HSE06-D3(BJ) predicts that the band of the rock of CH3 bonded to Si (mixed with the antisymmetric Si-C stretch of CH3 bonded to Si; the 2nd highest in wavenumber of 3 such; 2 modes per cell) at the reacting site before the step O-SiMe3* + SiCl4 → O-SiCl3* + SiMe3Cl (earlier: SiMe3(NMe2) binds at O-H and loses NMe2 as HNMe2) on low-cristobalite SiO₂(101) (single-silanol coverage: 4.9 nm⁻²) (1.6 nm² per periodic cell) (remark: not checked against measurements) has an IR intensity per cell with the field normal to the surface of 0.1 km/mol.